Formula; System; Theory; Remark; VBM-referenced vertical level of monoclinic HfO2, charge +1 to 0 [eV]; Structural relaxation energy after vertical charging, q = +1 to q = 0 [eV]; VBM-referenced vertical level of monoclinic HfO2, charge 0 to +1 [eV]; Structural relaxation energy after vertical charging, q = 0 to q = +1 [eV]; 1D configuration coordinate offset ΔQ, charge states +1/0 [amu^½ Å]
O vacancy in the near-interface region of crystalline monoclinic HfO2(001) on amorphous SiO2; at a depth of 0.6 Å in amorphous SiO2 from interface 2, with 1 Hf and 1 Si nearest neighbors; HSE06; "one site in one model; a metastable level; this method missed its lab check; includes rebonding"; 4.93; 1.83; 1.32; 1.78; 5.9